Simulation summary

compound & theory & W_sep [J m-2] & smallest cross-interface atomic separation [Å] & interfacial dipole shift [eV] \\
\hline
SrNb₂O₆ (010)/AlAs (110) interface & r²SCAN+rVV10 & 0.838 & 1.80 & -0.678 \\